DFT results

Within r2SCAN with HSE06 band edges, Siᵢ in tetragonal Ag₄SiO₄ (#86) (μi fixed by the host's decomposition phases) (remark: further charges may be stable) is found to have a formation energy with Fermi level at valence band top (charge +4) of 4.39 eV, a formation energy with Fermi level at valence band top (charge +3) of 4.72 eV, a formation energy with Fermi level at valence band top (charge +2) of 5.26 eV, a formation energy with Fermi level at valence band top (charge +1) of 6.91 eV and a formation energy with Fermi level at valence band top (charge 0) of 7.86 eV.

N_{O} in alpha-PbO2-type GeO₂ (at the chemical potential limit most favorable to the defect) was studied in r2SCAN with HSE06 band edges, where its formation energy with Fermi level at valence band top (charge +3) equals 0.23 eV, its formation energy with Fermi level at valence band top (charge +2) equals 0.48 eV, its formation energy with Fermi level at valence band top (charge +1) equals 1.50 eV, its formation energy with Fermi level at valence band top (charge 0) equals 2.55 eV and its formation energy with Fermi level at valence band top (charge -1) equals 5.42 eV.

Within r2SCAN+rVV10 with HSE06 band edges, Sn_{In} in tetragonal In₅AgSe₈ (#111) (Wyckoff site 4m, x = 0, y = 0.5, z = 0.25) is found to have a unpaired electrons (charge +1) of 0.00 and a unpaired electrons (charge 0) of 1.

La_{Sr} in orthorhombic Sr₂Si (4c position, (x, y, z) = (0.15, 0.25, 0.58), growth chemical potentials minimizing the defect's E_form) was studied in r2SCAN with HSE06 band edges (remark: further charges may be stable), where its formation energy with Fermi level at valence band top (charge +1) equals -0.62 eV and its formation energy with Fermi level at valence band top (charge 0) equals 0.19 eV.

Within r2SCAN+rVV10 with HSE06 band edges, O_{As} in tetragonal Al₂SbAs (#122) (remark: further charges may be stable) is found to have a transition level above valence band (+1/-1) of 0.90 eV and a transition level below conduction band (+1/-1) of 0.93 eV.

Within r2SCAN+rVV10 with HSE06 band edges, Al on Ga's site in Sr2GaAlSe5 (Cmc21) (in the growth that favours it most) is found to have a formation energy with Fermi level at valence band top (charge +2) of 0.74 eV, a formation energy with Fermi level at valence band top (charge +1) of -0.10 eV and a formation energy with Fermi level at valence band top (charge 0) of 0.02 eV.

Within r2SCAN+U, the (010) face of monoclinic CrBa₂O₄ (#14) (terminated by a half-occupied layer of Ba₂O₂ over Ba, pattern: 1 of 2 that end so, from the bulk band edges) is found to have an electron affinity of 0.5 eV.

Within r2SCAN+rVV10 with HSE06 band edges, Ca_{Mo} in 2H-MoS₂ (remark: further charges may be stable) is found to have a transition level above valence band (0/-1) of 0.27 eV, a transition level below conduction band (0/-1) of 1.20 eV, a transition level above valence band (-1/-2) of 0.74 eV and a transition level below conduction band (-1/-2) of 0.73 eV.